First-principles data

r2SCAN on HSE06 geometries gives Ba on Hf's site next to W on Hf's site in monoclinic HfO2 (space group P21/c) (charge -2, spin 1, about C1 symmetry, nucleus: O with 1 W at 1.97 Å, 1 Hf at 2.01 Å and 1 Ba at 2.56 Å, 1.97 Å from the atom with the most spin) (remark: in a test radical the isotropic part was over 25% off the all-electron value) an isotropic part of the ¹⁷O hyperfine tensor of -2.59 MHz and a ¹⁷O dipolar hyperfine coupling T (A∥ = a_iso + 2T) of -2.59 MHz.
r2SCAN+rVV10 predicts that Ta adatom on freestanding pristine 1H-MoS2 monolayer, biaxially stretched by 2% (at its deepest site) (remark: a lower state that displaces an atom of the sheet isn't counted) has a total magnetization of 1 Bohr magnetons.
HSE06 predicts that a tungsten dopant on an indium site (W_In) in monoclinic InGaZnO4 (IGZO) (space group P2/m) (Ga and Zn ordered in rows, charge +2, spin 1/2, on the In site with 6 O at a mean 2.19 Å, about Ci symmetry, nucleus: Ga with 5 O at 1.86 to 2.11 Å, 3.64 Å from the atom with the most spin, mean of 2 alike) (remark: sensitive to the k-mesh; the isotropic part lacks core polarization) has a principal value of A(⁶⁹Ga) closest to zero of 27.2 MHz, a middle principal value of A(⁶⁹Ga) by magnitude of 27.3 MHz and a ⁶⁹Ga A-tensor eigenvalue of largest magnitude of 31.6 MHz.
DD-r2SCAN predicts that a gold dopant on a tin site (Au_Sn) in tetragonal rutile stannic oxide (net spin 0 μB at charge +1 and 1 μB at charge 0) (remark: such values missed their lab check) has an emission bandwidth at 0 K for hole capture by a center of charge 0 of 0.58 eV.
PBEsol gives the band of the O-H stretch of OH bonded to Si (one mode per cell) at the reacting site after the step O-H* + SiMe3(OMe) → O-SiMe2(OMe)* + CH4 on Q³ α-cristobalite SiO2(101) surface (4.9 SiOH nm⁻²) (1.6 nm² cell) (remark: not checked against measurements; the product may have lower forms; rough, from few k-points) a per-cell infrared absorption intensity summed over x and y in the surface plane of 400 km/mol.
r2SCAN molecular dynamics predicts that the P knock-on in cubic GaP (gallium(III) phosphide) (space group F-43m) (bonded to 4 Ga, 144-atom cell at 0 K, kicked along [0.32 -0.48 1], 26° from pointing at a bonded neighbour, on a line that passes 1.0 Å from the Ga atom 2.1 Å ahead) has a maximum displacement of the primary knock-on atom after a recoil of 6.91 eV of 0.92 Å, a maximum displacement of the primary knock-on atom after a recoil of 11.9 eV of 1.47 Å, a maximum displacement of the primary knock-on atom after a recoil of 14.3 eV of 2.10 Å, a maximum displacement of the primary knock-on atom after a recoil of 17.2 eV of 2.61 Å, a maximum displacement of the primary knock-on atom after a recoil of 20.6 eV of 2.90 Å and a maximum displacement of the primary knock-on atom after a recoil of 24.8 eV of 4.18 Å.
r2SCAN+rVV10//rev-vdW-DF2 gives Al(CH3)2/Al-terminated Al3Ta(110) with an I precoverage of 5.7 nm⁻² (1.4 nm² cell) (remark: the same calculation in rev-vdW-DF2 missed its lab check on clean surfaces; an adsorbed state may be short-lived; it binds differently on the clean surface) a shift in adsorption energy vs. the clean surface (positive if weaker) of -0.29 eV.
ωB97M-V/SMD//B3LYP-D4 predicts that the aqueous cleavage of the Al-P bond of Al(OH)2(H2O)-PH2 (a cluster model of AlP) by HBr (3 further explicit waters, etchant at 1 mol/L, its parts already together, a path on which the metal first binds the new group) (remark: this method missed its lab check; the metal has fewer neighbors than in many solids, so may react far more easily than its film; the metal may hold too few waters; ωB97M-V's barriers on metals are below measured ones) has a Gibbs free energy barrier at 25 °C (largest rise from the reactants or any preceding minimum) of 40.8 kJ mol⁻¹ and a common logarithm of the transition-state theory (TST) rate per bond per second with 1 molar pre-associated etchant at 25 °C of 5.7.
r2SCAN predicts that an As dangling bond (backed by one Al, one Ga and one In) near the interface of Al2O3 on As-terminated In0.5Ga0.5As(001) (1.1 Å into the In0.5Ga0.5As from interface 1, the upper As-terminated (001) face of In0.5Ga0.5As against Al2O3, total charge 0, reaction: As-H + H2O → As-OH + H2) (remark: one path at one site in one model; an end point may not be fully relaxed; may include a change elsewhere in the stack; more than one step, with one saddle converged; not checked against measurements) has an E_TS − E_IS of 1.78 eV.
LAK on r2SCAN geometries predicts that MgZnO2 (Pmc2₁) containing 6.6×10²⁰ cm⁻³ Zr dopants on Mg sites (Zr occupancy of 3.12% of the Mg sites) (ordered alloy, periodic array of neutral dopants, at the undoped r2SCAN lattice, no spin-orbit coupling) (remark: the same calculation in HSE06 missed its lab check) has an E_F − E_V of 3.874 eV, an upward shift of the absorption onset energy of 1.029 eV, an electron optical mass of 0.507 m_e and a bare free-carrier plasmon energy of 1.90 eV.
r2SCAN predicts that an O vacancy near the interface of a nitrogen-treated SiO2 layer on Si(001) (4.0 Å into the amorphous SiO2 from interface 1, at a site bonded to 2 Si) (remark: one site in one model; shallow levels aren't counted) has a defect charge stable across the Si bandgap of 0.00 e.
r2SCAN-D4/SMD//B3LYP-D4 with no outer waters and a literature proton hydration energy predicts that the aqueous equilibrium [Co(C10H12N2O8)(H2O)]²⁻ ⇌ [Co(C10H12N2O8)(OH)]³⁻ + H⁺ (ligand, in any protonation state: ethylenediaminetetraacetate) (remark: the same calculation in ωB97M-V/SMD missed its lab check; the method's mean absolute error on like measurements is 4.0 log units) has a pKa (25 °C) of 18.2.
transition-state theory on RPBE with PBEsol's prefactor gives W/Ru(0001) (single adatom, B step, triangular microfacet) (remark: the same calculation in r2SCAN+rVV10 missed its lab check on barriers; the adatom is metastable, as it's lower once it enters or rearranges the surface) a hopping rate per path along the step edge, at its foot, at 25 °C of 0.15 s⁻¹, a hopping rate per path along the step edge, at its foot, at 100 °C of 62 s⁻¹, a hopping rate per path along the step edge, at its foot, at 250 °C of 62000 s⁻¹ and a hopping rate per path along the step edge, at its foot, at 400 °C of 2.8e+06 s⁻¹.
CCSD(T)//ωB97X-D3(BJ) predicts that the gas-phase dissociative ionization e⁻ + LaCl2(OEt) → LaCl(OEt)⁺ + Cl + 2 e⁻ (remark: not checked against measurements) has an E_th (thermochemical, 0 K) of 10.52 eV.
r2SCAN+rVV10 on rev-vdW-DF2 geometries gives an ordered monolayer of the alcohol C10H5F17O (R-OH → RO* + ½ H2, R = 1H,1H,2H,2H-perfluorodecyl) on bare Rh(111) (remark: not checked against measurements; a small difference, which magnifies errors) a differential reaction energy per molecule from 2.30 to 2.68 molecules/nm² (negative = favorable) of -1.8 eV and a differential reaction energy per molecule from 2.68 to 3.22 molecules/nm² (negative = favorable) of -1.3 eV.
r2SCAN predicts that an O atom (bonded to 3 Ga; 2.48 Å from the defect) at interstitial H (charge -1; as H on metal; nearest metals Ga at 1.6 Å, Ga at 1.9 Å, Ga at 2.6 Å, Ga at 2.9 Å and Ga at 3.0 Å) in amorphous In-Ga oxide (In:Ga = 1:5) (remark: not checked against measurements; a learned potential made the glass; usually not the lowest form at this charge; without the cell's charged background, about 0.2 eV higher per unit of positive charge; with the core hole its sign may differ) has an initial-state O 1s core-level shift (CLS) from the mean O binding energy in the defect-free film of -0.50 eV and an initial-state O 1s core-level binding energy shift relative to the same atom in the defect-free structure of -0.17 eV.
collision-limit rate theory on PBE0-D3(BJ)//ωB97X-D3(BJ) gives the abstraction reaction SiH3N(CH3)2 + Br → SiH2N(CH3)2 + HBr in the gas phase (remark: no saddle was found, and the real rate may be far lower) a log10 of the upper-bound bimolecular rate constant in cm³/(molecule·s) at 100 °C (high-pressure limit) of -9.5, a log10 of the upper-bound bimolecular rate constant in cm³/(molecule·s) at 200 °C (high-pressure limit) of -9.4, a log10 of the upper-bound bimolecular rate constant in cm³/(molecule·s) at 300 °C (high-pressure limit) of -9.4 and a log10 of the upper-bound bimolecular rate constant in cm³/(molecule·s) at 400 °C (high-pressure limit) of -9.3.
DD-PBE0 on HSE06 geometries gives the vacancy-gallium pair (V_O–Ga_Al) in theta-aluminum oxide (charge -1, spin 1/2, on the Al site with 4 O at a mean 1.77 Å and the O site with 3 Al at a mean 1.79 Å, about C1 symmetry) a total spin-up minus spin-down population of the Al atoms of 0.51 electrons, a total spin-up minus spin-down population of the Ga atoms of 0.17 electrons and a total spin-up minus spin-down population of the O atoms of 0.32 electrons.
r2SCAN predicts that Mg at the Al Σ11 (332) symmetric tilt GB with [1-10] tilt axis (fcc) (one solute atom per 1.12 nm²) (remark: only its sign was checked against measurements) has a change in ideal work of separation per segregant atom, Rice-Wang thermodynamic model, segregant remaining at its as-fractured site (negative if embrittling) of -0.01 eV and a segregation-induced change in ideal work of fracture per unit area, solute staying at its as-cleaved site of 0.00 J m-2.
HSE06 predicts that the tin-selenium pair (Sn_Si–Se_Si) in Si (silicon) (charge +1, spin 1/2, about C3v symmetry, nucleus: Si with 4 Si at 2.35 to 2.36 Å, 5.81 Å from the atom with the most spin, mean of 3 alike) (remark: probably depends on the cell's size) has a Voronoi spin population of the atom of 0.005 electrons, a N_s↑ − N_s↓ in the atom's PAW sphere of 0.002 electrons and a spin-up minus spin-down p occupation in the atom's PAW sphere of 0.001 electrons.
r2SCAN ΔSCF predicts that an In atom (neighbours O at 2.12, 2.13, 2.15 and 2.18 Å; H at 1.79 Å; nearest metal Zn at 3.09 Å; 1.79 Å from the defect) at an O vacancy holding one H (charge +1; as H on metal; the missing O was bonded to 2 In and 1 Zn; nearest metals Zn at 1.8 Å, In at 2.1 Å, In at 2.6 Å, In at 3.7 Å and Zn at 3.8 Å) in amorphous In-Zn oxide (In:Zn = 2:1) (remark: not checked against measurements; a learned potential made the glass; includes a lasting rearrangement of the glass; without the cell's charged background, about 0.2 eV higher per unit of positive charge) has an indium 3d core-level binding energy minus its mean value in the film without defects of 0.20 eV.
r2SCAN gives an added carbon atom in amorphous Ta4N (in one cell, at the highest saddle of the easiest endless path, with nearby atoms Ta 2.01, Ta 2.02, Ta 2.11, Ta 2.20 Å away, without zero-point energy) (remark: not checked against measurements; a cell of the glass isn't fully settled; the settled glass's own saddles weren't calculated, which makes the barrier unsure; a most stable site has a host atom moved to another place, and a lower one may have been missed; for H in metallic glasses such barriers are mostly above the measured ones; a learned potential made the glass) an activation energy for diffusion Q_d of 2.38 eV.
LAK on r2SCAN geometries gives an In atom (bonded to 6 O; 3.97 Å from the defect) at an O vacancy (charge 0; the missing O was bonded to 3 Ga; nearest metals Ga at 1.2 Å, Ga at 1.7 Å, Ga at 3.0 Å, Zn at 3.1 Å and Ga at 3.5 Å) in a-InGaZnO (In:Ga:Zn = 1:4:1) (remark: such values missed their lab check, which had only other elements; a learned potential made the glass) a C_Q(¹¹⁵In) of -162 MHz.
LAK ΔSCF on r2SCAN geometries gives a Ti atom (bonded to 5 N at 1.98 to 2.17 Å and 1 F at 2.03 Å; bonded to the added F; in the electrode's outer plane) at interstitial F (1.7 Å into the amorphous HfO2 from the electrode's outer plane) in a stack of TiN(001)/a-HfO2/TiN(001) stack (remark: atoms' shifts narrowly missed their lab check; one small model of the interface; the stack has a lower, rebuilt form; includes a wider rearrangement of the stack; atoms move off their sites) a Ti 2p binding energy shift with respect to the same atom without the defect of -0.06 eV.
RPBE on rescaled rev-vdW-DF2 geometries predicts that one Nb atom filling a single Si vacancy in the uppermost plane of the Co/Si-terminated CoSi2 (110) facet (remark: the same calculation in rev-vdW-DF2 missed its lab check on pure metals) has a Nb_Si defect formation energy with chemical potentials from solid Nb and solid Si of 0.80 eV and a segregation energy E_seg with respect to the same type of site at a depth of 3.8 Å (negative if this site is favoured) of 0.39 eV.
LDA on r2SCAN+rVV10 geometries gives a shorted VN/PbTiO3/VN ferroelectric capacitor (tetragonal P4mm film, all layers (001)-oriented) (16 cation planes thick, ending in TiO2 below and PbO above, rock-salt VN strained to fit the film, abrupt single-domain model, polarized toward the top interface) (remark: not checked against measurements; the electrode is strained by up to 5.3%; sensitive to spin; carriers spilled into the film in r2SCAN+rVV10, so barriers and fields reflect a pinned band edge, not the interface) a through-thickness electric field in the film (positive along P, negative against it) of -0.5 MV/cm.
PBEsol on HSE06 geometries predicts that a rhodium dopant on a hafnium site (Rh_Hf) in HfZrO4 (HZO) (space group Pc) (polar orthorhombic phase, Hf and Zr in alternate (001) planes, charge +1, spin 1, about C1 symmetry, nucleus: Zr with 7 O at 2.03 to 2.33 Å, 3.4 Å from the atom with the most spin) has a Voronoi spin population of the atom of 0.003 electrons.
r2SCAN predicts that vacancy-mediated migration of scandium in cubic NbC (niobium monocarbide) (space group Fm-3m) (on Nb's site, paired with a vacancy of Nb) (remark: not checked against measurements) has a binding energy of the solute–vacancy pair (positive values mean binding) of -0.06 eV.
binary-encounter-Bethe (BEB) theory on G0W0 levels//ωB97X-D3(BJ) gives gaseous C2F5Cl (name: chloropentafluoroethane) (remark: not checked against measurements) an electron-impact ionisation rate coefficient for Maxwellian electrons at kT = 2 eV of 4.5e-17 m³/s, an electron-impact ionisation rate coefficient for Maxwellian electrons at kT = 3 eV of 6.3e-16 m³/s, an electron-impact ionisation rate coefficient for Maxwellian electrons at kT = 5 eV of 6.5e-15 m³/s and an electron-impact ionisation rate coefficient for Maxwellian electrons at kT = 10 eV of 4.9e-14 m³/s.
TASK on r2SCAN+rVV10 geometries gives γ-InSe (R3m) with 6.25 at.% of the In sublattice occupied by Cd (1.1×10^21 cm^-3) (bulk layered crystal, periodic array of neutral dopants, site beside 3 Se and 1 In (in its layer's lower half, along z), at the undoped r2SCAN+rVV10 lattice, site symmetry 3m, no spin-orbit coupling) (remark: the same calculation in HSE06 missed its lab check; another form is close in energy, and other methods may prefer it) a calculated carrier-induced bandgap shift at matched hole density (undoped host, uniform neutralising background) of 0.036 eV, an optical bandgap increase of the undoped host with as many holes in a homogeneous neutralizing background of 0.928 eV, an optical effective mass m*_opt of the dopant-free host with as many holes and a uniform neutralizing background of 0.699 m_e and an unscreened plasma energy of the pristine host with as many holes and a uniform compensating background charge of 1.45 eV.
r2SCAN+rVV10 gives a C atom (in C6H18HfN3; bonded to 3 H and N; C-N 1.45 Å; one of 2 alike) of the adsorbed product of the step Hf(NMe2)3* → Hf(NMe2)2* + NMe2* (earlier: Hf(NMe2)4 dissociates at its bond to NMe2) on clean Ge(100)-p(2×2) with buckled dimers (coverage 0.78 per nm²) (remark: the product may have lower forms) a smallest bond length d(C–H) of 1.09 Å, a maximum bond distance r_max(C–H) of 1.10 Å and a vertical position with respect to the top non-H surface atom prior to adsorption of 2.1 Å.
HSE06 gives interstitial O near the interface of SiO2 on the polar faces of 4H-SiC (model 3) (5.6 Å into the 4H-SiC from interface 1, the Si face, (0001), of 4H-SiC against SiO2, bonded to 1 C + 2 Si at charge +2, bonded to 4 Si at charge -2) (remark: one site in one model) a total spin moment in charge state 0 of 0.00 Bohr magnetons, a nearest-neighbour distance of the O atom (O–C), q = 0 of 1.399 Å and an IAO partial charge on O (charge state 0) of -0.64 e.